DFT results

Calculations on Mg3BiN (P63/mmc) with r2SCAN yield a net magnetization of 0.0 μ_B/atom.
With r2SCAN+U, we obtain for schafarzikite-type MnSb$_2$O$_4$ a net magnetization of 0.0 μ_B/atom.
Calculations on orthorhombic H$_4$Si$_2$C$_2$OF$_2$ (Imm2) with r2SCAN+rVV10 yield a net magnetization of 0.0 μ_B/atom.
Calculations on cubic ReIn$_7$Ga$_{24}$P$_{32}$ (P$\bar{4}$3m) with r2SCANh yield a net magnetization of 0.0 μ_B/atom.
With r2SCAN, we obtain for Ag20Bi3RuF32 (I-42m) (remark: the magnetic order is undecided) a net magnetization of 0.1 μ_B/atom.
Calculations on hexagonal Zr$_5$Sn$_3$C (P6$_3$/mcm) with r2SCAN yield a net magnetization of 0.0 μ_B/atom.
Calculations on tetragonal Be$_2$SiC$_2$ (P4$_2$/nmc) with r2SCAN yield a net magnetization of 0.0 μ_B/atom.
With r2SCAN, we obtain for monoclinic BiW$_2$O$_6$ (C2/c) a net magnetization of 0.0 μ_B/atom.
Calculations on LiSrNi (P-62m) with r2SCAN yield a net magnetization of 0.0 μ_B/atom.
Calculations on cubic Li$_2$MgNi (F$\bar{4}$3m) with r2SCAN yield a net magnetization of 0.0 μ_B/atom.
With r2SCAN, we obtain for orthorhombic Ti$_2$W$_3$N$_5$ (Ama2) a net magnetization of 0.0 μ_B/atom.
Calculations on monoclinic SiS$_2$ (P2$_1$/c) with r2SCAN+D4 yield a net magnetization of 0.0 μ_B/atom.